Calculated properties

Ca5Pt2 (C2/c) | RPBE | adsorption energy of O by RPBE -2.15 eV | adsorption energy of OH by RPBE -2.08 eV | adsorption energy of O less that of OH by RPBE -0.07 eV
D03 Ta3W(110) | RPBE | adsorption energy of O by RPBE -2.22 eV
Heusler Ni2TiGa(110), slab: large | RPBE | adsorption energy of O by RPBE -1.50 eV
FeNiB(001) (C2) | RPBE | adsorption energy of O by RPBE -0.65 eV
TaNbS(001) (P4/nmm), slab: large | RPBE | adsorption energy of O by RPBE 1.42 eV
Ca3Lu2Ge5(010) (Cmcm) | RPBE | adsorption energy of O by RPBE -0.71 eV
CeNiRhAs2(112) (P4/nmm) | RPBE | adsorption energy of O by RPBE -0.37 eV | adsorption energy of CO by RPBE -1.38 eV | adsorption energy of O less that of CO by RPBE 1.02 eV
Na2BiCu4O8(101) (I4/mmm) | RPBE (remark: relaxed again to a volume 8% larger than its try's) | adsorption energy of O by RPBE 2.70 eV | adsorption energy of OOH by RPBE 4.07 eV | adsorption energy of O less that of OOH by RPBE -1.38 eV
PdSeBr(100) (P42/mmc), slab: large | RPBE (remark: relaxed again to a volume 11% larger than its try's) | adsorption energy of O by RPBE 1.95 eV | adsorption energy of OOH by RPBE 4.09 eV | adsorption energy of O less that of OOH by RPBE -2.14 eV
LiPd2Al(112) (I4/mmm) | RPBE | adsorption energy of O by RPBE -0.23 eV | adsorption energy of CO by RPBE -0.97 eV | adsorption energy of O less that of CO by RPBE 0.74 eV
MgCu3(0001) (R3m) | RPBE | adsorption energy of O by RPBE 0.21 eV | adsorption energy of CO by RPBE -0.75 eV | adsorption energy of O less that of CO by RPBE 0.96 eV
Fe2Pd5Pt2(310) (C2/m) | RPBE | adsorption energy of O by RPBE 0.58 eV